1. alpha-quartz silica, Ag incorporated on the Si sublattice, net spin 1 μB at charge 0 and 0 μB at charge -1: HSE06 (remark: a lower electronic state was found; such values missed their lab check) E_rel (q = 0, from the q = -1 geometry) 1.10 eV, Huang-Rhys parameter for charge state 0, from the relaxed geometry of charge state -1 54, effective vibrational energy ħΩ of the charge 0 state along the 0/-1 configuration coordinate 15 meV, E_rel (q = -1, from the q = 0 geometry) 1.06 eV, Huang-Rhys parameter for charge state -1, from the relaxed geometry of charge state 0 41, effective vibrational energy ħΩ of the charge -1 state along the 0/-1 configuration coordinate 19 meV
2. α-Al2O3 (space group R-3c), Y on Al's site next to a vacancy of O, net spin 1 μB at charge +1 and 0 μB at charge 0: HISS + one-dimensional multiphonon theory with HSE06 coupling (remark: other routes probably dominate; such values missed their lab check badly, and real capture can be far faster) direct multiphonon-emission cross section for conduction-band electron capture at room temperature, q = +1 2.7e-23 cm²
3. diamond cubic Si (space group Fd-3m), interstitial Rh, charge +1, spin 1, about Td symmetry, nucleus: Si with 4 Si at 2.33 to 2.35 Å, 4.82 Å from the atom with the most spin, mean of 4 alike: HSE06 Voronoi spin population of the atom 0.000 electrons, s contribution to the site's PAW-sphere spin magnetisation -0.001 electrons, p-projected spin magnetization within the atom's PAW sphere -0.002 electrons, integrated d spin density inside the atomic PAW sphere 0.001 electrons
4. 2H-WS2 (P63/mmc) with Tc on 4.17% of the W sites (7.7×10²⁰ cm⁻³), bulk layered crystal, periodic array of neutral dopants, at the undoped r2SCAN+rVV10 lattice, site symmetry mm2, no spin-orbit coupling: TASK on r2SCAN+rVV10 geometries (remark: not checked against measurements; another form is close in energy, and other methods may prefer it) conduction-band velocity normalised to the undoped value, after correction for supercell folding, at the energy to which one electron per dopant would fill the band 0.99, Bloch spectral weight of the unfolded CB where EF would lie if each dopant donated one electron 77 %, projection of the conduction band onto Tc atoms at the Fermi energy for one electron per dopant atom 3.8 %, conduction-band character from the original atom on the dopant site before substitution, at the one-electron-per-dopant Fermi level 3.1 %
5. reaction Ni(cyclo[CCHCHCHCH])(NO)* → Ni(NO)* + cyclo[CCHCHCHCH]* on Ni/Si-terminated NiSi(010) (axes b < a < c): rev-vdW-DF2 stretched Ni-C bond length in the TS geometry (bond breaking) 3.20 Å, rigid-slab imaginary frequency at the first-order saddle point, given as a positive number 35 1/cm, net atomic Bader charges summed over the adsorbate in the transition state -2.94 e, zero-point vibrational energy correction to the forward reaction barrier 0.01 eV
6. the reaction CCHCHCHCC* + O* → CCCHCHCC* + OH* on Ir(100): rev-vdW-DF2 stretched C-H bond length in the TS geometry (bond breaking) 1.55 Å, dTS(H-O), forming bond 1.20 Å, rigid-slab imaginary frequency at the first-order saddle point, given as a positive number 1572 1/cm, net atomic Bader charges summed over the adsorbate in the transition state -1.47 e, zero-point vibrational energy correction to the forward reaction barrier -0.15 eV
7. hydroxylated monoclinic HfO2(-111), with 2.3 terminal OH and 2.3 bridging OH per nm², O atom (in C6H15O3Ti; bonded to C and Ti) of the adsorbed product of the step O-Ti(OiPr)3* + H2O → O-Ti(OH)(OiPr)2* + iPrOH (earlier: Ti(OiPr)4 binds at O-H and loses OiPr as iPrOH), coverage 0.76 per nm²: HSE06 ΔSCF on r2SCAN+rVV10 geometries (remark: its lab check passed, but had no case like this; the product may have lower forms) O 1s core ionization energy (relative to the vacuum level of the surface with no adsorbate, calibrated using one experimental peak) 536.28 eV, XPS chemical shift of O 1s from the substrate component 1.09 eV
8. GeO2 in the amorphous state, one Ar atom, at one cell's lowest site, centred 3.25 Å from the nearest atom of the undisturbed glass, closest contact Ar to O 3.29 Å: PBE0-D3(BJ) on r2SCAN+rVV10 geometries (remark: not checked against measurements; a learned potential made the glass) E_sol (vs. free gas, < 0 if bound) -0.24 eV
9. hydroxylated m-ZrO2(-111) with 4.5 bridging OH/nm², band of the bend of OH bonded to Hf and two Zr (the higher in wavenumber of 2 such; one mode per cell) at the reacting site after the step O-HfCl3* + H2O → O-HfCl2(OH)* + HCl (earlier: HfCl4 binds at O-H and loses Cl as HCl), 1.3 nm² cell: r2SCAN+rVV10 (remark: not checked against measurements; the product may have lower forms) IR band intensity per simulation cell (electric field along the surface normal) 29 km/mol
10. aqueous [Bi(NO3)2(H2O)4]⁺, distorted dodecahedral, singlet, ligand bound by 4 O; ligand, in any protonation state: nitrate: B3LYP-D4/C-PCM with no outer waters minimum bond distance r(Bi–O_lig) 2.561 Å, longest Bi–O_lig bond length 2.577 Å, shortest Bi–OH2 bond length 2.468 Å, longest Bi–O(aqua) distance 2.481 Å
11. cubic aluminum (space group Fm-3m, no. 225), substitutional Zr (Al site) at the 1/2⟨110⟩ dislocation of edge character, Burgers vector 1/2⟨110⟩, line along ⟨112⟩, glide plane (111), one defect per 9.8 Å of line: PBEsol (remark: the same calculation in r2SCAN missed its lab check) dislocation binding energy Eb (Eb > 0 means attraction) 0.22 eV
12. RuAl (space group Pm-3m), Cu-N pair (Cu on Ru's site and interstitial N), CsCl type structure, 108-site supercell, 4.69 Å apart, sharing 1 host neighbour, N beside 2 Al and 4 Ru: PBEsol on rescaled r2SCAN geometries (remark: not checked against measurements) binding energy (positive for attraction) -0.067 eV
13. GaN(10-10), with one OH on each top Ga and one H on each top N, etch step *NH + HF(g) → F (on 1 Ga) + *NH-H (HF splitting its H-F bond), 0.99 nm² cell: HSE06-D3(BJ)//r2SCAN+rVV10 theoretical thin-slab energy gap before the reaction step, taking surface states into account 3.84 eV, slab HOMO energy vs. vacuum before the reaction step -7.14 eV, position of the slab's lowest empty level prior to reaction, with the vacuum level set to zero -3.30 eV, theoretical electronic gap of the thin slab model at the TS geometry, counting surface states 3.85 eV, theoretical electronic band gap of the product-adsorbed thin slab, with surface states included 3.85 eV
14. β-Ga2O3 (space group C2/m), Be on Ga's site next to Fe on Ga's site, in its lowest form at each charge: HSE06 (remark: the supercell may bias an open shell's anisotropy; not checked against measurements) lowest eigenvalue of the elastic dipole tensor in charge state 0 (positive for lattice expansion) -13.1 eV, intermediate eigenvalue of the elastic dipole tensor in charge state 0 (positive for lattice expansion) -7.3 eV, elastic dipole tensor, max. principal value (q = 0, > 0 for expansion) -0.5 eV
15. w-aluminum nitride, Ni incorporated on the Al sublattice, charge -1, spin 1, about Cs symmetry, nucleus: Al with 4 N at 1.85 to 1.92 Å, 3.06 Å from the atom with the most spin: PBEsol on HSE06 geometries (remark: the isotropic part lacks core polarization) ²⁷Al Fermi contact coupling A_iso -2.67 MHz, ²⁷Al dipolar hyperfine coupling b (A∥ = a_iso + 2b) 0.48 MHz
16. rutile SnO2 (space group P42/mnm), Ga on Sn's site next to Ga on Sn's site, charge -1, spin 1/2, about Cs symmetry, nucleus: Sn with 6 O at 2.05 to 2.10 Å, 3.64 Å from the atom with the most spin: DD-PBE0 on HSE06 geometries (remark: the isotropic part lacks core polarization) isotropic component of the tin-119 hyperfine tensor 9.78 MHz, anisotropic ¹¹⁹Sn hyperfine coupling constant b (A∥ = a + 2b) -0.50 MHz
17. solid C2F6Te2 (SMILES FC(F)(F)[Te][Te]C(F)(F)F), molecular crystal, space group P21/c, 4 formula units per primitive cell: r2SCAN-D4//rev-vdW-DF2 (remark: the same calculation in rev-vdW-DF2 missed its lab check on differences between like compounds; melting and decomposition are ignored) log₁₀(P_sat/Pa) at -75 °C -0.5, log₁₀(P_sat/Pa) at -25 °C 2.8, log₁₀(P_sat/Pa) at 25 °C 5.0, sublimation point at 1 Torr 236 K
18. Si0.5Ge0.5(100)-(2×1) with the single dangling bond of every dimer atom passivated by H, those unreacted Si-H bonds that were held in place (3 per cell) around the step Si-H* + MoO2Cl2 → Si-MoO2Cl* + HCl, 1.2 nm² cell: finite-field PBEsol (remark: not checked against measurements; one random arrangement of the alloy; the product may have lower forms; each bond is taken as a local mode) sum of the infrared intensities of their stretching vibrations after the step, for light polarized along the surface normal 19 km/mol
19. pristine Mo(110), band of the antisymmetric N-H stretch of NH2 bonded to Mo and N (one mode per cell) at the reacting site after the step N2H4 → NHNH2* + H* (N2H4 dissociates at a bond to H), 1.1 nm² cell: rev-vdW-DF2 (remark: not checked against measurements; the product may have lower forms) IR band intensity per simulation cell (electric field along the surface normal) 0.0 km/mol
20. orthorhombic iridium monosilicide (space group Pnma, no. 62), isolated [100] wire in vacuum, 0.81 nm in diameter,, 20 atoms per repeat, as Ir10Si10: PBEsol + non-self-consistent spin-orbit coupling on rescaled r2SCAN geometries (remark: partly reconstructed from the ideal cut) Fermi-level DOS per atom 0.341 states/(eV atom)
21. anatase TiO2 with 1 Lu for Ti and 1 Ta for Ti in 16 formula units, lowest arrangement found, stress-free, space group Pm, the ideal anatase cell's axes a ≤ b: r2SCAN+rVV10 (remark: not checked against measurements; includes local shifts around the defects) mean Ti polar displacement ⟨ua⟩ 0.006 Å, mean Ti polar displacement along the b axis 0.000 Å, mean polar off-centring of titanium along the c axis 0.002 Å
22. zinc-blende GaAs (space group F-43m), As on Ga's site next to Ga on As's site, charge -1, spin 1/2, about C3v symmetry, nucleus: As with 1 Ga at 2.49 Å and 3 As at 2.52 to 2.53 Å, part of the defect, 2.52 Å from the atom with the most spin: r2SCAN on HSE06 geometries (remark: this charge is never the stable one) quadrupole coupling constant e²qQ/h of ⁷⁵As -174 MHz, Voronoi spin population of the atom 0.148 electrons
23. bare β-Si3N4(0001), surface N atom (bonded to H and 2 Si; 0.3 Å below the adsorbate-free surface's top heavy atom) beside reacted HfCp(NMe2)3 (split into C11H22HfN3 (on N and Si) and H (on N)), coverage 0.67 per nm²: HSE06 ΔSCF on r2SCAN+rVV10 geometries (remark: its lab check passed, but had no case like this; the surface is metastable, as it has a lower form; other products may be lower) N 1s core ionization energy (relative to the vacuum level of the surface with no adsorbate, calibrated using one experimental peak) 404.49 eV, XPS chemical shift of N 1s from the substrate component 1.83 eV
24. O monovacancy near the interface of Al2O3-capped, As-terminated In0.5Ga0.5As(001), 1.8 Å into the amorphous Al2O3 from interface 1, the upper As-terminated (001) face of In0.5Ga0.5As against Al2O3, total charge 0, reaction: the O vacancy + H2 → 2 H on its cations: HISS (remark: one path at one site in one model; an end point may not be fully relaxed; the path dips below its start; not checked against measurements) relative energy of the initial state (zero: separated neutral site and H2 gas molecule) 0.57 eV
25. perovskite SrZrO3 with 1 Sc and 1 Ta both substituting for Zr per 8 formula units, lowest arrangement found, stress-free, space group P-1: DD-PBE0 on r2SCAN+rVV10 geometries (remark: not checked against measurements) theoretical energy band gap 5.34 eV
26. c-[C(CH(CH2)(CH3))CHCHC(CH3)CHCH]* + O* → c-[C(C(CH2)(CH3))CHCHC(CH3)CHCH]* + OH* on Ru(10-15): RPBE//rev-vdW-DF2 (remark: a lower path, on which other bonds change too, may exist) reaction barrier referenced to the separately adsorbed reactants 2.29 eV
27. amorphous phase of In-Ga-Zn-O with 2:3:1 cation stoichiometry, Ga atom (bonded to 4 O; 3.80 Å from the defect) at an O vacancy (charge +2; the missing O was bonded to 4 In; nearest metals In at 2.0 Å, In at 2.3 Å, In at 2.3 Å, In at 2.4 Å and Ga at 3.8 Å): r²SCAN (remark: such values missed their lab check; a learned potential made the glass; includes a lasting rearrangement of the glass) ⁷¹Ga NMR quadrupolar coupling parameter C_Q -10.5 MHz, ηQ 0.22
28. ZB indium phosphide, Na incorporated on the In sublattice, net spin 0 μB at charge 0 and 1 μB at charge -1: HISS (remark: the spin is unsure; such values missed their lab check) E_rel (q = -1, from the q = 0 geometry) 1.81 eV
29. cubic zirconium nitride, S incorporated on the Zr sublattice: PBEsol (remark: not checked against measurements) algebraically smallest eigenvalue of Pij, the elastic dipole tensor (positive if the crystal expands) 8.9 eV, median of the three elastic dipole tensor eigenvalues (positive when the crystal tends to expand) 8.9 eV, elastic dipole tensor, max. principal value (> 0 for expansion) 10.2 eV
30. rhombohedral perovskite lanthanum aluminate, complex of H in an interstitial position and Sr incorporated on the La sublattice, in its lowest form at each charge: HSE06 (remark: rough, as the host's stress is far from linear; the supercell may bias an open shell's anisotropy; depends on the cell's size; not checked against measurements) lowest eigenvalue of the elastic dipole tensor in charge state +1, with the Fermi level at the VBM (positive for lattice expansion) 0.2 eV, elastic dipole P_mid (intermediate eigenvalue, positive for outward expansion of the crystal), charge +1, EF = VBM 5.7 eV, elastic dipole tensor, max. principal value (q = +1, EF at VBM, > 0 for expansion) 10.8 eV